r2SCAN+rVV10 gives oxygen-deficient ferroelectric o-phase HfO2 (Pca2_1), uncompensated, O-site vacancy fraction 3.12% ((001) film, in-plane strain -2% (biaxial), Hf32O62 cell, uniform P → −P with polar and spacer layers swapped) (remark: this method missed its lab check; real films switch at far lower fields) an intrinsic coercive field from the path's steepest slope (forward) of 19.9 MV/cm and an intrinsic coercive field from the path's steepest slope (backward) of 16.5 MV/cm. LDA predicts that titanium-doped ZrO2 in the polar Pca2_1 phase, Ti on 12.5% of cation sites ((001)-oriented film at 0% epitaxial strain, biaxial, one Zr28Ti4O64 special quasirandom structure, uniform switching through the Pbcm phase, oxygen ions passing through the cation planes) (remark: the same calculation in r2SCAN+rVV10 missed its lab check; real films switch at far lower fields) has an intrinsic coercive field from the path's steepest slope (forward) of 13.0 MV/cm and an intrinsic coercive field from the path's steepest slope (backward) of 13.0 MV/cm. LDA gives polar orthorhombic ZrO2 (space group Pca2_1) with 3.12% of the cations replaced by Ge and 3.12% by Ti (0 GPa, one Zr30GeTiO64 quasirandom supercell, spatially uniform +P to −P switching, tetragonal pathway) (remark: the same calculation in r2SCAN+rVV10 missed its lab check; real films switch at far lower fields) an intrinsic coercive field from the path's steepest slope (forward) of 10.5 MV/cm and an intrinsic coercive field from the path's steepest slope (backward) of 9.1 MV/cm. r2SCAN+rVV10 gives polar orthorhombic (Pca21) HfO2 with Ba on 6.25% of the cation sites and Ta on 12.5% of the cation sites (stress-free, one quasi-random Hf26Ta4Ba2O64 cell, uniform polarization reversal with oxygen crossing the cation planes, through Pbcm) (remark: this method missed its lab check; real films switch at far lower fields) an intrinsic coercive field from the path's steepest slope (forward) of 14.5 MV/cm and an intrinsic coercive field from the path's steepest slope (backward) of 16.5 MV/cm. LDA gives polar orthorhombic (Pca21) ZrO2 with N on 3.12% of the anion sites and compensating vacancies on 1.56% of the O sites (film normal (111), -2% biaxial strain, Zr32O61N2 supercell, collective polarization reversal through the tetragonal phase) (remark: the same calculation in r2SCAN+rVV10 missed its lab check; real films switch at far lower fields) an intrinsic coercive field from the path's steepest slope (forward) of 9.4 MV/cm and an intrinsic coercive field from the path's steepest slope (backward) of 8.9 MV/cm. LDA predicts that polar orthorhombic HfO2 (space group Pca2_1) with 6.25% of the cations replaced by Al and 6.25% by Ta (biaxially strained (0%) (001) film, single Hf28Al2Ta2O64 SQS, coherent polarization reversal by exchange of the polar and nonpolar spacer layers) (remark: the same calculation in r2SCAN+rVV10 missed its lab check; real films switch at far lower fields) has an intrinsic coercive field from the path's steepest slope (forward) of 24.1 MV/cm and an intrinsic coercive field from the path's steepest slope (backward) of 23.2 MV/cm. LDA predicts that wurtzite Al0.67Sc0.33N co-doped with Mg (8.33% of cation sites) and Si (8.33% of cation sites) (cell relaxed to zero stress, single Al24Sc16Si4Mg4N48 SQS, all units switched together via the layered hexagonal phase) (remark: the same calculation in r2SCAN+rVV10 missed its lab check; real films switch at far lower fields) has an intrinsic coercive field from the path's steepest slope (forward) of 7.5 MV/cm and an intrinsic coercive field from the path's steepest slope (backward) of 8.3 MV/cm. PBEsol gives polar orthorhombic HfO2 (space group Pca2_1) with 3.12% of the cations replaced by Sr and 6.25% by Nb (σ = 0, one Hf29Nb2SrO64 SQS supercell, coherent polarization reversal with polar/spacer layer exchange) (remark: the same calculation in r2SCAN+rVV10 missed its lab check; another path to the same state is lower; real films switch at far lower fields) an intrinsic coercive field from the path's steepest slope (forward) of 14.4 MV/cm and an intrinsic coercive field from the path's steepest slope (backward) of 12.6 MV/cm. PBEsol gives polar orthorhombic (Pca21) ZrO2 with La on 6.25% of the cation sites and compensating vacancies on 1.56% of the O sites ((001) film at +3% biaxial strain, one quasi-random Zr30La2O63 cell, uniform polarization reversal with oxygen crossing the cation planes, through Pbcm) (remark: the same calculation in r2SCAN+rVV10 missed its lab check; real films switch at far lower fields) an intrinsic coercive field from the path's steepest slope (forward) of 13.9 MV/cm and an intrinsic coercive field from the path's steepest slope (backward) of 13.8 MV/cm. r2SCAN predicts that polar orthorhombic (Pca21) ZrO2 with Sc on 12.5% of the cation sites and W on 6.25% of the cation sites (stress-free, one quasi-random Zr26Sc4W2O64 cell, uniform polarization reversal with the polar and spacer layers swapping roles) (remark: the same calculation in r2SCAN+rVV10 missed its lab check; another path to the same state is lower; real films switch at far lower fields) has an intrinsic coercive field from the path's steepest slope (forward) of 6.3 MV/cm and an intrinsic coercive field from the path's steepest slope (backward) of 8.5 MV/cm. r2SCAN predicts that polar orthorhombic ZrO2 (space group Pca2_1) with 12.5% of the cations replaced by Sc and 6.25% by Mo (0 GPa, one Zr26Sc4Mo2O64 quasirandom supercell, spatially uniform +P to −P switching, tetragonal pathway) (remark: the same calculation in r2SCAN+rVV10 missed its lab check; real films switch at far lower fields) has an intrinsic coercive field from the path's steepest slope (forward) of 6.1 MV/cm and an intrinsic coercive field from the path's steepest slope (backward) of 6.1 MV/cm. PBEsol gives polar orthorhombic (Pca21) HfO2 with Sc on 3.12% of the cation sites and P on 3.12% of the cation sites (stress-free, one quasi-random Hf30ScPO64 cell, uniform polarization reversal through the tetragonal structure) (remark: the same calculation in r2SCAN+rVV10 missed its lab check; the tetragonal structure is distorted; real films switch at far lower fields) an intrinsic coercive field from the path's steepest slope (forward) of 46.0 MV/cm and an intrinsic coercive field from the path's steepest slope (backward) of 24.8 MV/cm. LDA predicts that polar orthorhombic (Pca21) Hf0.5Zr0.5O2 with uncompensated vacancies on 1.56% of the O sites ((111) film at 0% biaxial strain, one quasi-random Hf16Zr16O63 cell, uniform polarization reversal through the tetragonal structure) (remark: the same calculation in r2SCAN+rVV10 missed its lab check; real films switch at far lower fields) has an intrinsic coercive field from the path's steepest slope (forward) of 14.7 MV/cm and an intrinsic coercive field from the path's steepest slope (backward) of 14.6 MV/cm. LDA gives cerium-doped Hf0.5Zr0.5O2 in the polar Pca2_1 phase, Ce on 6.25% of cation sites ((001)-oriented film at +3% epitaxial strain, biaxial, one Hf15Zr15Ce2O64 special quasirandom structure, uniform switching through the Pbcm phase, oxygen ions passing through the cation planes) (remark: the same calculation in r2SCAN+rVV10 missed its lab check; real films switch at far lower fields) an intrinsic coercive field from the path's steepest slope (forward) of 13.9 MV/cm and an intrinsic coercive field from the path's steepest slope (backward) of 13.9 MV/cm. r2SCAN predicts that HfO2 (polar orthorhombic Pca2₁) doped with Gd on 6.25% of the cation sublattice and charge-balanced by vacancies on 1.56% of O sites ((111) thin film, in-plane biaxial strain +1%, one Hf30Gd2O63 quasirandom supercell, homogeneous ferroelectric switching with the path passing through the tetragonal polymorph) (remark: the same calculation in r2SCAN+rVV10 missed its lab check; real films switch at far lower fields) has an intrinsic coercive field from the path's steepest slope (forward) of 12.9 MV/cm and an intrinsic coercive field from the path's steepest slope (backward) of 12.0 MV/cm. PBEsol gives polar orthorhombic (Pca21) HfO2 with Ce on 12.5% of the cation sites ((111) film at +2% biaxial strain, one quasi-random Hf28Ce4O64 cell, uniform polarization reversal with oxygen crossing the cation planes, through Pbcm) (remark: the same calculation in r2SCAN+rVV10 missed its lab check; real films switch at far lower fields) an intrinsic coercive field from the path's steepest slope (forward) of 17.0 MV/cm and an intrinsic coercive field from the path's steepest slope (backward) of 17.1 MV/cm.